Computed values

compound & space group & system & method & remark & result \\
\hline
CdZn3SeTe3 & Amm2 & - & GGA-PBEsol & - & V/N 28 Å³ per atom \\
SiSb2S4 & R-3m & - & HSE & - & computed band gap 0.6 eV \\
AlGa3P3Sb & R3m & in the Ga3AlAs3Sb lattice & r²SCAN & - & ⟨dNN⟩ 2.452 Å; mean bond length between the P site and its 4 nearest neighbours 2.469 Å \\
Al3InP2Sb2 & Cm & - & r²SCAN & - & computed band gap 1.3 eV \\
Cr2Sr2OTe2F2 & I4/mmm & at 12 GPa & HSE & - & magnetization M 0.9 Bohr magnetons per atom \\
CaAu2GeS4 & I222 & on the lattice of CaAg2GeS4 & r²SCAN & without LO-TO splitting & ω_max(Γ) 377 cm-1 \\
Nb2InLuO8 & Cm & - & GGA-PBEsol & - & computed band gap 3.4 eV \\
Mo2BP & P6_3/mmc & - & OFR2 & - & V/N 13 Å³ per atom \\
VYB4 & P6/mmm & - & r²SCAN & - & elastic stiffness c33 421.0 GPa; elastic stiffness c44 219.9 GPa; Hill-averaged Poisson ratio 0.121; polycrystalline longitudinal sound velocity 9.902 km/s; polycrystalline shear wave velocity 6.504 km/s; θD^el 995.6 K \\
Ag2HgSiS2Se2 & Fmm2 & - & HSE & - & computed band gap 1.1 eV \\
cubic perovskite FeBaO3 & - & (111) biaxial strain, ε∥ = +2.4%, ε⊥ = 0 & HISS & without LO-TO splitting & ω_max(Γ) 438 cm-1 \\
AlRuNb & P-6m2 & - & rMS-RPBEl & - & E_f -0.3 eV/atom \\